Calculated properties

According to PBEsol, Zn₄SnGeSi₂O₁₂ (R3) has a formation energy of -1.9 eV/atom.